First-principles data

Within r2SCAN+U, VNpLiO6 (P-1) is found to have an average Li Bader charge of 0.92 e, an average Np Bader charge of 2.92 e, an average V Bader charge of 2.30 e and an average O Bader charge of -1.02 e.

Within DFT (r2SCAN), Zn6Ba3Si4TeO20 (C2/m) is found to have a c-axis hole effective mass of 2.4 m_e, a hole effective mass perpendicular to the bc plane of 7.8 m_e and a m*_h,b of 12 m_e.

CaPb2O2Br2 (C2/m) was studied in hybrid DFT (HSE06), where its calculated direct band gap equals 3.42 eV, its calculated energy gap including spin-orbit interaction equals 3.24 eV and its calculated smallest same-k valence-to-conduction gap with SOC equals 3.27 eV.

Within DFT (r2SCAN), Sr2Cu2O5 (Ima2) is found to have a C44 of 62.0 GPa, a C55 of 47.1 GPa and a C66 of 44.0 GPa.

Within DFT (r2SCAN), PtPd5Mg6 (Cmmm) is found to have an average Mg Bader charge of 1.59 e, an average Pd Bader charge of -1.49 e and an average Pt Bader charge of -2.10 e.

AlScAg2Se4 (Pmn21) was studied in r2SCAN+rVV10, where its mean Bader atomic volume of silver equals 23.4 Å³, its mean Bader atomic volume of scandium equals 12.6 Å³, its mean Bader atomic volume of aluminum equals 6.2 Å³ and its mean Bader atomic volume of selenium equals 34.8 Å³.

MoCuO4 (Cmcm) was studied in hybrid DFT (HSE06), where its calculated direct band gap equals 3.71 eV.

C7H13Cl3HgN2 (Cc) was studied in r2SCAN+rVV10, where its effective mass of holes at 2° to the c-axis equals 3.0 m_e, its m*_h,b equals 13 m_e and its m_h at 2° to the (100) plane normal equals 32 m_e.